DFT results

| Formula | Symmetry | Case | Method | Remark | Seebeck coefficient S at T = 900 K and doping concentration 1e+18 cm⁻³ [uV/K] | Seebeck coefficient S at T = 900 K and doping concentration 1e+19 cm⁻³ [uV/K] | Seebeck coefficient S at T = 900 K and doping concentration 1e+20 cm⁻³ [uV/K] | Seebeck coefficient S at T = 900 K and doping concentration 1e+21 cm⁻³ [uV/K] |
|---|---|---|---|---|---|---|---|---|
| rock-salt SrPo | - | valence-band holes | r2SCAN + spin-orbit coupling | - | 567 | 373 | 188 | 67 |
| Na2UW2O10 | P-1 | electrons | HSE06 + spin-orbit coupling | The electrons are so heavy that they may hop rather than move in bands, which the calculation assumes | -809 | -611 | -412 | -209 |